Computed values

Calculations on α-FeP4(001) (outermost layer half a plane of P, subsurface P, 2 P and Fe) with r²SCAN yield an outward displacement of the outermost P atoms relative to the slab centre of -0.25 Å.

With r²SCAN+rVV10, we obtain for TlGaTe2(100) (I4/mcm, no. 140) (outermost layer Te, subsurface TlGa) an outward displacement of the outermost Te atoms relative to the slab centre of 0.01 Å.

Calculations on the (10-12) surface of NiMnSe2 (P-3m1) (ending in Se over NiMn) with r²SCAN yield an outward displacement of the outermost Se atoms relative to the slab centre of -0.04 Å.

With r²SCAN, we obtain for Chevrel-phase AgMo6S8(10-11) (outermost layer half a plane of Ag, subsurface S) an outward displacement of the outermost Ag atoms relative to the slab centre of -1.31 Å.

Calculations on LaCoAsN(101) (P4/nmm, no. 129) (outermost layer La, subsurface Co) with r²SCAN yield an outward displacement of the outermost La atoms relative to the slab centre of -0.32 Å.

Calculations on CaNb2O6(001) (C2/m, no. 12) (outermost layer half a plane of Ca, subsurface O) with r²SCAN yield an outward displacement of the outermost Ca atoms relative to the slab centre of -0.47 Å.

Calculations on the (0001) surface of rhombohedral Al4C3 (R-3m) (ending in Al over C) with r²SCAN yield an outward displacement of the outermost Al atoms relative to the slab centre of -0.09 Å.

Calculations on the (10-1) surface of Ba4Cu2O7 (P21/c) (ending in Ba over O, O and CuO) with r²SCAN yield an outward displacement of the outermost Ba atoms relative to the slab centre of -0.03 Å.

Calculations on SrBi2Te4(0001) (R-3m, no. 166) (outermost layer Te, subsurface Bi) with r²SCAN+rVV10 yield an outward displacement of the outermost Te atoms relative to the slab centre of 0.00 Å.

With r²SCAN, we obtain for the (211) surface of MgIn2S4 (Fd-3m) (ending in half a plane of In2S4 over S) an outward displacement of the outermost In atoms relative to the slab centre of -2.00 Å.

Calculations on the (101) surface of NaHF2 (Pnnm) (ending in F over NaH) with r²SCAN yield an outward displacement of the outermost F atoms relative to the slab centre of -0.11 Å.

Calculations on the (10-11) surface of hexagonal La(OH)3 (P63/m) (ending in half a plane of H over O, half a plane of H and O) with r²SCAN yield an outward displacement of the outermost H atoms relative to the slab centre of 0.29 Å.

With r²SCAN, we obtain for Al2SeO6(100) (Pnnm, no. 58) (outermost layer 2 O, subsurface O) an outward displacement of the outermost O atoms relative to the slab centre of -0.09 Å.

Calculations on KNbS2(10-10) (P63/mmc, no. 194) (outermost layer half a plane of KNb, subsurface S) with r²SCAN yield an outward displacement of the outermost K atoms relative to the slab centre of 0.26 Å and an outward displacement of the outermost Nb atoms relative to the slab centre of -0.34 Å.

With r²SCAN, we obtain for Mo4CrSi3(100) (I4/mcm, no. 140) (outermost layer Mo, subsurface Si) an outward displacement of the outermost Mo atoms relative to the slab centre of -0.31 Å.

Calculations on Cu2HgGeSe2S2(001) (C2, no. 5) (outermost layer half a plane of Hg, subsurface Se) with r²SCAN yield an outward displacement of the outermost Hg atoms relative to the slab centre of -1.01 Å.

Calculations on MgCdO2(10-14) (R-3m, no. 166) (outermost layer O, subsurface MgCd) with r²SCAN yield an outward displacement of the outermost O atoms relative to the slab centre of -0.02 Å.

Calculations on Ba3Si2B6O16(011) (P-1, no. 2) (outermost layer O, subsurface BO2) with r²SCAN yield an outward displacement of the outermost O atoms relative to the slab centre of -0.19 Å.

With r²SCAN, we obtain for Mn2CoSn3(001) (Cmmm, no. 65) (outermost layer half a plane of Sn, subsurface Mn2CoSn) an outward displacement of the outermost Sn atoms relative to the slab centre of -0.04 Å.

Calculations on the (010) surface of SrCaMgSbP (Cmc21) (ending in Sr over P) with r²SCAN+rVV10 yield an outward displacement of the outermost Sr atoms relative to the slab centre of -0.34 Å.

Calculations on Pr3TiSb5(10-11) (P63/mcm, no. 193) (outermost layer half a plane of PrSb, subsurface Sb) with r²SCAN+rVV10 yield an outward displacement of the outermost Sb atoms relative to the slab centre of 0.03 Å and an outward displacement of the outermost Pr atoms relative to the slab centre of -0.31 Å.

Calculations on the (111) surface of PtHg2 (P4/mmm) (ending in PtHg2 over PtHg2) with r²SCAN yield an outward displacement of the outermost Pt atoms relative to the slab centre of -0.19 Å and an outward displacement of the outermost Hg atoms relative to the slab centre of 0.16 Å.

With r²SCAN, we obtain for GdSi(210) (Pnma, no. 62) (outermost layer Si, subsurface Gd) an outward displacement of the outermost Si atoms relative to the slab centre of -0.02 Å.

With r²SCAN, we obtain for Ca2InGaN2(110) (P4mm, no. 99) (outermost layer Ca2InGaN2, subsurface Ca2InGaN2) an outward displacement of the outermost Ca atoms relative to the slab centre of -0.08 Å, an outward displacement of the outermost Ga atoms relative to the slab centre of 0.13 Å, an outward displacement of the outermost N atoms relative to the slab centre of -0.10 Å and an outward displacement of the outermost In atoms relative to the slab centre of 0.17 Å.

Calculations on Ca2Ta2O7(010) (Cmc21, no. 36) (outermost layer CaO, subsurface O) with r²SCAN yield an outward displacement of the outermost O atoms relative to the slab centre of -0.02 Å and an outward displacement of the outermost Ca atoms relative to the slab centre of -0.65 Å.

With r²SCAN, we obtain for Heusler Pd2TiIn(100) (outermost layer half a plane of Pd, subsurface TiIn) an outward displacement of the outermost Pd atoms relative to the slab centre of -0.13 Å.

Calculations on YCrO3(001) (Pnma, no. 62) (outermost layer O, subsurface 2 O and Y) with r²SCAN+U yield an outward displacement of the outermost O atoms relative to the slab centre of -1.43 Å.

With r²SCAN, we obtain for NiAsSe(210) (P213, no. 198) (outermost layer half a plane of Ni, subsurface AsSe) an outward displacement of the outermost Ni atoms relative to the slab centre of -1.28 Å.

With r²SCAN, we obtain for the (101) surface of MoSi2-type Zr2Pd (I4/mmm) (ending in half a plane of Pd over Zr) an outward displacement of the outermost Pd atoms relative to the slab centre of -0.29 Å.

With r²SCAN+rVV10, we obtain for C9H10CeNO12(100) (P-1, no. 2) (outermost layer H, subsurface O (out of HO), H (out of HO) and 2 O) an outward displacement of the outermost H atoms relative to the slab centre of -0.22 Å.

Calculations on Ni4PdAlP(101) (P4/mmm, no. 123) (outermost layer half a plane of Pd, subsurface Ni) with r²SCAN yield an outward displacement of the outermost Pd atoms relative to the slab centre of -0.08 Å.

With r²SCAN+rVV10, we obtain for La4GeSe3(101) (I4/mmm, no. 139) (outermost layer half a plane of LaSe, subsurface LaSe and LaGe) an outward displacement of the outermost Se atoms relative to the slab centre of 0.07 Å and an outward displacement of the outermost La atoms relative to the slab centre of -0.21 Å.